optB88-vdW//rev-vdW-DF2 predicts that an adlayer of C2H4 on Rh(211) (1.07 nm² cell) (remark: a forced packing, past saturation) has a mean adsorption energy per adsorbate (negative if bound) (7.5 per nm²) of -0.75 eV. r²SCAN+rVV10//rev-vdW-DF2 predicts that the surface reaction CHNHC_ads → CHNC_ads + H_ads on single-crystal Ir(111) (remark: the same calculation in rev-vdW-DF2 missed its lab check) has an activation barrier from the adsorbed reactant of 1.34 eV. RPBE on r²SCAN+rVV10 geometries predicts that Nb adatom on free-standing graphene with a F-passivated six-atom pore (one ring missing), one F on each of the 6 rim atoms (remark: not checked against measurements; a trap on the path costs more to leave) has a barrier to pass through the sheet from where it lands of 0.41 eV. r²SCAN gives a freestanding (100) thin film (t = 0.77 nm) of nickel monosilicide (space group #62) (12 atomic layers thick, Si surface and Ni subsurface layers on each side, 0.87 Å apart before relaxation) (remark: not checked against measurements) an excess energy over the bulk crystal (0 K) of 0.449 eV/atom and an excess energy per nominal surface area (0 K) of 2.32 J/m². rev-vdW-DF2 predicts that Al/Co-terminated CoAl(110) with adsorbed CH3CH(C)CH3 (remark: this method missed its lab check) has a formation energy (against CH4(g) and H2(g)) of 2.21 eV. harmonic transition-state theory on RPBE//rev-vdW-DF2 predicts that the reaction Ru(C2H4)Cp(CO)2* → RuCp(CO)2* + C2H4* on Ru(10-15) (remark: the saddle is mainly another motion than the bond's breaking) has a log10 of the forward rate constant in s⁻¹ (200 °C) of 13.0, a log10 of the forward rate constant in s⁻¹ (300 °C) of 13.1, a log10 of the forward rate constant in s⁻¹ (400 °C) of 13.1 and a log10 of the backward rate constant in s⁻¹ (300 °C, per site at unit coverages) of -0.8. HSE06 (relaxed in HSE06) predicts that a-InGaZnO (In:Ga:Zn = 4:1:1) with one O atom replaced by N (oxygen site, original nearest neighbors: Ga 1.98 Å, In 2.11 Å, In 2.23 Å, In 2.43 Å) (remark: a learned potential made the glass; not checked against measurements, and a related check on crystals missed; one site in one model) has a transition level below conduction band (+1/0) of 0.56 eV, a transition level below conduction band (0/-1) of 0.74 eV, a transition level above valence band (+1/-1) of 1.78 eV, a transition level above valence band (+1/0) of 1.87 eV and a transition level above valence band (0/-1) of 1.69 eV. rev-vdW-DF2 gives OH adsorbed on bare Ti(0001) (coverage 0.84 per nm², intact) (remark: the program warned about an electronic state; at best metastable, as a reacted form is lower in r2SCAN+rVV10) a shortest bond from adsorbate O to surface Ti of 2.10 Å. r²SCAN gives an O atom (bonded to 1 In and 2 Zn; 2.06 Å from the defect) at an O vacancy holding two H (charge +2; as one H on metal and a hydroxyl; the missing O was bonded to 1 Ga and 2 Zn; nearest metals Ga at 1.8 Å, Zn at 1.9 Å, Zn at 2.9 Å, Ga at 3.3 Å and Zn at 3.4 Å) in a-InGaZnO (In:Ga:Zn = 1:1:4) (remark: not checked against measurements; a learned potential made the glass; without the cell's charged background, about 0.2 eV higher per unit of positive charge; with the core hole its sign may differ) an initial-state O 1s binding-energy shift (relative to its element's mean in the defect-free film) of -0.31 eV and an initial-state O 1s binding-energy shift (relative to the same atom without the defect) of 0.31 eV. HSE06 on r²SCAN geometries predicts that a Zn atom (bonded to 4 O; 3.67 Å from the defect) at an O vacancy holding one H (charge +1; as H on metal; the missing O was bonded to 2 In and 2 Zn; nearest metals Zn at 1.9 Å, In at 2.0 Å, In at 2.4 Å, Zn at 2.5 Å and Zn at 3.8 Å) in glassy InGaZnO4 (remark: such values missed their lab check; a learned potential made the glass) has a quadrupole coupling C_Q of ⁶⁷Zn of 30.7 MHz. ωB97M-V/SMD//B3LYP-D4 gives the Zr(OH)2F-OZr(OH)3 cluster model of ZrO2 at the second transition state of zirconium–oxygen bond scission by HF2⁻ in aqueous medium (3 further explicit waters, etchant at 1 mol/L, a path on which the metal first binds the new group; at this point: Zr-F forms) a Zr-O Wiberg bond order (bond to the leaving group) of 0.49, an intrinsic atomic orbital charge on the central Zr of 1.83 e, an intrinsic atomic orbital charge on the leaving O of -0.82 e and a Zr-F Wiberg bond order (forming bond) of 0.06. HSE06 on r²SCAN+rVV10 geometries gives an isolated slab with 6 metal-atom layers built from bulk ferroelectric Pca21 ZrO2 in the (001) orientation (polar axis along c, under -1.5% biaxial strain, 1 OH⁻ adsorbed on the positive surface and 1 H⁺ on the negative surface per 26 Å² cell) (remark: not checked against measurements) a surface energy (mean of both faces, relative to the equally strained crystal and free H2O at 0 K) of 1.18 J/m², an energy relative to the bulk monoclinic (P21/c) phase without strain and free H2O at 0 K of 399.7 meV per cation and an energy of the equally strained crystal that it was cut from relative to the bulk monoclinic (P21/c) phase without strain of 81.1 meV per cation. HSE06//r²SCAN+rVV10 predicts that the reaction O(surface) + F2(g) → 2 F(surface) + 1/2 O2(g) on initially bare amorphous Al2O3 surface after substitution of 2 F for each of 2.7 O atoms per nm² (periodic surface cell, 1.11 nm² in area) (remark: not checked against measurements; a rebuilt layer, which a real surface needn't reach; one patch of a glass that a learned potential made; the slab may be too thin) has a mean reaction energy (from zero up to this coverage) of -5.51 eV. DD-r²SCAN predicts that substitutional Cu (Cu_Si) in diamond cubic silicon (lowest-energy configuration for each charge state) (remark: the spin is unsure) has a lowest principal value of the elastic dipole (positive if it expands the crystal) (charge -1, Fermi level at the valence band top) of -11.3 eV, a middle principal value of the elastic dipole (positive if it expands the crystal) (charge -1, Fermi level at the valence band top) of 1.6 eV and a highest principal value of the elastic dipole (positive if it expands the crystal) (charge -1, Fermi level at the valence band top) of 1.6 eV. ωB97M-V/C-PCM//B3LYP-D4 gives the aqueous oxidation of the Si-Si bond of SiH(SiH3)2-SiH3 (a cluster model of silicon) by peracetic acid with HF (3 further explicit waters, etchant at 1 mol/L, its parts already together, one-step oxidation) (remark: this method missed its lab check) a Gibbs energy barrier at 25 °C (largest rise from the reactants or any minimum reached first) of 123.5 kJ/mol and a log10 of the Eyring rate per bond in s⁻¹ (25 °C, 1 mol/L of preassociated etchant) of -8.8. HSE06-D3(BJ)//r²SCAN+rVV10 with a ωB97M-V cluster correction gives the reaction N-SiH(NMe2)2* + NH2 → N-Si(NMe2)2* + NH3 (hydrogen abstraction by a radical; following N-H* + SiH(NMe2)3 → N-SiH(NMe2)2* + HNMe2; the grafted Si is bonded to one NH of the surface) on NH2/NH-terminated β-Si3N4(0001) (6.0 and 6.0 nm⁻², respectively) (simulation box cross-sectional area: 1.50 nm2) (remark: not checked against measurements; no saddle was found) an overall barrier (largest rise from any state to a later one, desorption included) of 0.26 eV.